At the TASK level, a V_O–2H complex near the Al2O3/Ge(001) interface (0.4 Å into the amorphous Al2O3 from interface 1, the upper (001) face of Ge against Al2O3) (remark: one site in one model; one charge is only metastable; includes a wider rearrangement of the stack; its rebonding leaves an atom further out short of a bond; the same calculation in HSE06 missed its lab check) shows an E(+2/+1) − EV, with EV of Ge of -0.11 eV.
According to DFT-r2SCAN, oxygen vacancy (V_O) in the vicinity of the HfO2/Ge(001) interface (0.2 Å into the amorphous HfO2 from interface 2, the lower (001) face of Ge against HfO2, at a site bonded to 2 Ge + 1 Hf) (remark: one site in one model; one charge is only metastable; the same calculation in HSE06 missed its lab check) has an E(-1/-2) − EV, with EV of Ge of 0.64 eV.